First-principles data

Within harmonic transition-state theory on rev-vdW-DF2, the reaction NH3* + Cl* → NH2* + HCl* on Rh(211) (remark: this method missed its lab check on barriers; only an estimate, as no saddle converged; a reactant or product has no intact minimum) is found to have a log10 of the forward rate constant in s⁻¹ (200 °C, per site at unit coverages) of -6.0, a log10 of the forward rate constant in s⁻¹ (300 °C, per site at unit coverages) of -2.9 and a log10 of the forward rate constant in s⁻¹ (400 °C, per site at unit coverages) of -0.7. the dissociation of adsorbed HCO into adsorbed CO and H on the Al/Ir-terminated IrAl(110) surface was studied in harmonic transition-state theory on optB88-vdW//rev-vdW-DF2 (remark: the same calculation in rev-vdW-DF2 missed its lab check on barriers), where its log10 of the forward rate constant in s⁻¹ (200 °C) equals 5.2, its log10 of the forward rate constant in s⁻¹ (300 °C) equals 6.6, its log10 of the forward rate constant in s⁻¹ (400 °C) equals 7.7 and its log10 of the backward rate constant in s⁻¹ (300 °C, per site at unit coverages) equals -4.7. Within harmonic transition-state theory on rev-vdW-DF2, Ta(C2H4)Cl4* → TaCl4* + C2H4* on Al-terminated Al3Ta(110) (remark: this method missed its lab check on barriers) is found to have a log10 of the forward rate constant in s⁻¹ (200 °C) of 5.7, a log10 of the forward rate constant in s⁻¹ (300 °C) of 7.1 and a log10 of the forward rate constant in s⁻¹ (400 °C) of 8.1. the surface reaction Mo(OH)* + H* = Mo* + H2O* on the (321) facet of Mo was studied in harmonic transition-state theory on optB88-vdW//rev-vdW-DF2 (remark: the same calculation in rev-vdW-DF2 missed its lab check on barriers; the saddle is only one stage's, and another may be higher; DFT didn't follow the whole path), where its log10 of the forward rate constant in s⁻¹ (200 °C, per site at unit coverages) equals -6.1, its log10 of the forward rate constant in s⁻¹ (300 °C, per site at unit coverages) equals -2.6, its log10 of the forward rate constant in s⁻¹ (400 °C, per site at unit coverages) equals -0.1 and its log10 of the backward rate constant in s⁻¹ (300 °C, per site at unit coverages) equals 10.8. Within harmonic transition-state theory on rev-vdW-DF2, the Al(CH2CHCH2)(C2H5)* fragmentation step giving Al(C2H5)* + CH2CHCH2* on a NiAl(110) slab with an Al/Ni mixed termination (remark: this method missed its lab check on barriers; no saddle was found on the path) is found to have a log10 of the forward rate constant in s⁻¹ (200 °C) of 10.2, a log10 of the forward rate constant in s⁻¹ (300 °C) of 10.7, a log10 of the forward rate constant in s⁻¹ (400 °C) of 11.0 and a log10 of the backward rate constant in s⁻¹ (300 °C, per site at unit coverages) of 11.1. the elementary step NH3* + O* ⟶ NH2* + OH* on O-precovered Ru(0001) at 5.9 O per nm² (1.02 nm² cell) was studied in harmonic transition-state theory on rev-vdW-DF2 (remark: this method missed its lab check on clean surfaces' barriers), where its log10 of the forward rate constant in s⁻¹ (200 °C, per site at unit coverages) equals 0.3, its log10 of the forward rate constant in s⁻¹ (300 °C, per site at unit coverages) equals 2.5, its log10 of the forward rate constant in s⁻¹ (400 °C, per site at unit coverages) equals 4.1 and its log10 of the backward rate constant in s⁻¹ (300 °C, per site at unit coverages) equals 9.4. the reaction Al(CH3CH(CH2)CH3)3* + Ti(N(CH3)2)2Cl2* → Al(CH3CH(CH2)CH3)3Cl* + Ti(N(CH3)2)2Cl* on Al-terminated Al3Ti(110) was studied in harmonic transition-state theory on optB88-vdW//rev-vdW-DF2 (remark: the same calculation in rev-vdW-DF2 missed its lab check on barriers), where its log10 of the forward rate constant in s⁻¹ (200 °C, per site at unit coverages) equals 10.8, its log10 of the forward rate constant in s⁻¹ (300 °C, per site at unit coverages) equals 11.5, its log10 of the forward rate constant in s⁻¹ (400 °C, per site at unit coverages) equals 12.0 and its log10 of the backward rate constant in s⁻¹ (300 °C, per site at unit coverages) equals 8.5. Within harmonic transition-state theory on optB88-vdW//rev-vdW-DF2, H2O* + I* → HI* + OH* on Si-terminated tetragonal MoSi2(112) (remark: the same calculation in rev-vdW-DF2 missed its lab check on barriers) is found to have a log10 of the forward rate constant in s⁻¹ (200 °C, per site at unit coverages) of 10.2, a log10 of the forward rate constant in s⁻¹ (300 °C, per site at unit coverages) of 10.5, a log10 of the forward rate constant in s⁻¹ (400 °C, per site at unit coverages) of 10.7 and a log10 of the backward rate constant in s⁻¹ (300 °C, per site at unit coverages) of 11.9. Within harmonic transition-state theory on rev-vdW-DF2, the reaction H2* → 2 H* on Al/Sc-terminated Al3Sc(111) precovered with 13.8 Al per nm² (1.16 nm² cell) (remark: this method missed its lab check on clean surfaces' barriers; only an estimate, as no saddle converged) is found to have a log10 of the forward rate constant in s⁻¹ (200 °C) of 3.1, a log10 of the forward rate constant in s⁻¹ (300 °C) of 4.2, a log10 of the forward rate constant in s⁻¹ (400 °C) of 4.9, a log10 of the backward rate constant in s⁻¹ (300 °C, per site at unit coverages) of 8.4 and a log10 of the reaction probability per collision from the gas (300 °C) of -6.8. Within harmonic transition-state theory on optB88-vdW//rev-vdW-DF2, the reaction cyclo[CCHCHCHCH]* → cyclo[CCCHCHCH]* + H* on Si-terminated TaSi2(10-12) (remark: the same calculation in rev-vdW-DF2 missed its lab check on barriers) is found to have a log10 of the forward rate constant in s⁻¹ (200 °C) of 4.0, a log10 of the forward rate constant in s⁻¹ (300 °C) of 5.6 and a log10 of the forward rate constant in s⁻¹ (400 °C) of 6.7. CF2C(O)O(ads) → CFC(O)O(ads) + F(ads) on the Cu(111) surface was studied in harmonic transition-state theory on RPBE//rev-vdW-DF2, where its log10 of the forward rate constant in s⁻¹ (200 °C) equals 6.0, its log10 of the forward rate constant in s⁻¹ (300 °C) equals 7.3, its log10 of the forward rate constant in s⁻¹ (400 °C) equals 8.3 and its log10 of the backward rate constant in s⁻¹ (300 °C, per site at unit coverages) equals 7.8. SiHF(ads) → SiH(ads) + F(ads) on Si-terminated NiSi2(111) was studied in harmonic transition-state theory on rev-vdW-DF2 (remark: this method missed its lab check on barriers), where its log10 of the forward rate constant in s⁻¹ (200 °C) equals 5.8, its log10 of the forward rate constant in s⁻¹ (300 °C) equals 7.0, its log10 of the forward rate constant in s⁻¹ (400 °C) equals 7.8 and its log10 of the backward rate constant in s⁻¹ (300 °C, per site at unit coverages) equals 4.4.